Simulation summary

[LDA (VWN)] STaTe in R3m, 2D sheet, 5 layers: density of states within about 0.2 eV of the Fermi level = 0.740 states/eV per atom
[GGA-PBEsol] Ta in Im-3m, (111) surface, 4.7 Å film: density of states within about 0.2 eV of the Fermi level = 0.864 states/eV per atom
[r²SCAN] CoCuPt in P3m1, (11-20) slab, 6.6 Å film: density of states within about 0.2 eV of the Fermi level = 0.608 states/eV per atom, spin polarisation near the Fermi level = -41.26 %, largest spin moment on one atom = 2.099 μB
[GGA-PBEsol] CNTi2 in P4/mmm, (1 1 0) slab, 8.5 Å film: density of states within about 0.2 eV of the Fermi level = 0.245 states/eV per atom
[GGA-PBEsol] Ge2PbSi in P3m1, (11-20) slab, 6.2 Å film: density of states within about 0.2 eV of the Fermi level = 0.321 states/eV per atom
[GGA-PBEsol] Mo3N4Ta in P-3m1: density of states within about 0.2 eV of the Fermi level = 0.352 states/eV per atom, shear modulus (Hill average) = 231.0 GPa, Young's modulus (Hill average) = 574.6 GPa, elastic constant C11 = 638.8 GPa, elastic constant C12 = 222.1 GPa, elastic constant C13 = 216.0 GPa
[WC] MoNi4 in I4/m, (1 1 0) slab, 4.1 Å film: density of states within about 0.2 eV of the Fermi level = 1.412 states/eV per atom
[LDA] rhombohedral nickel carbide, (10-10) slab, 3.9 Å film: density of states within about 0.2 eV of the Fermi level = 1.083 states/eV per atom
[GGA-PBE] GeNi2Si in Pmn21, (0 1 0) slab, 5.3 Å film: density of states within about 0.2 eV of the Fermi level = 0.812 states/eV per atom
[GGA-PBEsol] LiAg in P63/mmc, (10-10) surface, 5.1 Å film: density of states within about 0.2 eV of the Fermi level = 0.331 states/eV per atom
[PBEsol+SOC] MoNW in I41md, (1 1 0) slab, 7.5 Å film: density of states within about 0.2 eV of the Fermi level = 0.621 states/eV per atom
[GGA-PBEsol] CoNiSi4 in P4/mmm: density of states within about 0.2 eV of the Fermi level = 0.186 states/eV per atom